Formula; Space group; Case; Method; Result
RuIr5; Cmmm; +3% biaxial strain in the (001) plane; PBEsol; "N(E) within ~0.2 eV of EF 0.928 states/eV per atom; strain energy per atom 48.96 meV per atom; average in-plane stress (σxx + σyy)/2 (tensile > 0) 17.82 GPa"
tetragonal IrIn2; P4/mmm, No. 123; -; optB88-vdW; "N(E) within ~0.2 eV of EF 0.286 states/eV per atom; Fermi velocity averaged over the Fermi surface 8.056 10⁵ m/s"
tetragonal CrZnAl2; I-4m2, No. 119; -; PBEsol+SOC; N(E) within ~0.2 eV of EF 0.272 states/eV per atom
hexagonal Lu2Mg; P63/mmc, No. 194; on the lattice of Lu2In; SG4; N(E) within ~0.2 eV of EF 1.202 states/eV per atom
monoclinic TlAu2Sb; Pm, No. 6; -; rMS-RPBEl; N(E) within ~0.2 eV of EF 0.381 states/eV per atom
tetragonal HfGa2Al3; P-4m2, No. 115; -; LDA (VWN); N(E) within ~0.2 eV of EF 0.392 states/eV per atom
anti-ThCr2Si2-type La2BiO2; -; +3.38% shear strain between [001] and [100]; r²SCAN+D4; N(E) within ~0.2 eV of EF 0.153 states/eV per atom
monoclinic GaBiS2; P2/c, No. 13; on the lattice of AlBiS2; HSE06; N(E) within ~0.2 eV of EF 0.090 states/eV per atom
cubic MgYAuCu; F-43m, No. 216; -; TM; "N(E) within ~0.2 eV of EF 0.644 states/eV per atom; Fermi velocity averaged over the Fermi surface 5.596 10⁵ m/s"
orthorhombic TiNb2Co; Imm2, No. 44; -; PBEsol; "N(E) within ~0.2 eV of EF 1.158 states/eV per atom; Fermi velocity averaged over the Fermi surface 2.426 10⁵ m/s; spin polarization around the Fermi energy 6.58 %; shear modulus (VRH average) 33.78 GPa; VRH Young's modulus 95.13 GPa; maximum local spin moment 0.491 μ_B"
La2PdZnAs2O2; P-4m2; +0.8% uniaxial strain along [100]; MS-B86bl; N(E) within ~0.2 eV of EF 0.443 states/eV per atom
orthorhombic Nb2CN; Pmmn, No. 59; -; MS0; N(E) within ~0.2 eV of EF 0.383 states/eV per atom
gray arsenic; -; -; r²SCAN+rVV10; N(E) within ~0.2 eV of EF 0.069 states/eV per atom
orthorhombic TiV6Ga; Amm2, No. 38; -; r2SCAN; N(E) within ~0.2 eV of EF 1.167 states/eV per atom
Ag7Sn; Fm-3m; +0.5% biaxial strain in the (111) plane; r²SCAN+SOC; "N(E) within ~0.2 eV of EF 0.243 states/eV per atom; strain energy per atom 0.496 meV per atom; average in-plane stress (σxx + σyy)/2 (tensile > 0) 0.866 GPa"
tetragonal Pb4C3Ge; I-42m, No. 121; -; TPSS; N(E) within ~0.2 eV of EF 0.101 states/eV per atom